{"formula": "cubic lithium(110)/tetragonal niobium arsenide (101), lattice match 3", "xc": "r2SCAN+rVV10", "work per unit area to separate the interface into two free surfaces [J m-2]": 2.47, "closest atomic contact across the interface [Å]": 2.39, "work function of Li minus that of NbAs [eV]": -2.16}
{"formula": "cubic strontium titanate (110)/cubic magnesium silicide (111) stack", "xc": "r2SCAN+rVV10 with HSE06 band edges", "band offset VBM(SrTiO₃) − VBM(Mg₂Si) [eV]": -3.16, "band offset CBM(SrTiO₃) − CBM(Mg₂Si) [eV]": -0.367}
{"formula": "cubic rubidium hexachlorotellurate (100)/tetragonal hafnium germanate (001) stack", "xc": "r2SCAN+rVV10 with HSE06 band edges", "band offset VBM(Rb₂TeCl₆) − VBM(HfGeO₄) [eV]": 1.91, "band offset CBM(Rb₂TeCl₆) − CBM(HfGeO₄) [eV]": -1.26}
{"formula": "cubic tantalum(100)/tetragonal magnesium silicon arsenide (110)", "xc": "r2SCAN+rVV10", "closest atomic contact across the interface [Å]": 2.51, "dipole-induced potential shift at the interface [eV]": -0.746}
{"formula": "cubic HoRh(111)/hexagonal ruthenium(0001)", "xc": "r2SCAN+rVV10", "work per unit area to separate the interface into two free surfaces [J m-2]": 3.86, "closest atomic contact across the interface [Å]": 2.67, "work function of HoRh minus that of Ru [eV]": -1.17}
{"formula": "P4/mmm Sr2Nb5O9(001) on F-43m GaAs(100), fit 2", "xc": "r2SCAN+rVV10", "closest atomic contact across the interface [Å]": 2.01, "dipole-induced potential shift at the interface [eV]": -1.85}
{"formula": "cubic NbIr₃(110) on orthorhombic lanthanum scandate (100)", "xc": "r2SCAN+rVV10 with HSE06 band edges", "remark": "this method failed a lab check: a barrier's change between two metals on one substrate", "E_c − E_F at the interface [eV]": 2.24, "E_F − E_v at the interface [eV]": 3.60}
{"formula": "aluminum antimonide/InAlSb (In fraction 0.375), pseudomorphic on In₀.₃₁₂₅Ga₀.₆₈₇₅Sb(001)", "xc": "HSE06+SOC", "band offset CBM(In₀.₃₇₅Al₀.₆₂₅Sb) − CBM(AlSb) [eV]": 0.0278, "band offset VBM(AlSb) − VBM(In₀.₃₇₅Al₀.₆₂₅Sb) [eV]": -0.179, "theoretical bandgap of AlSb [eV]": 1.41, "theoretical bandgap of In₀.₃₇₅Al₀.₆₂₅Sb [eV]": 1.26}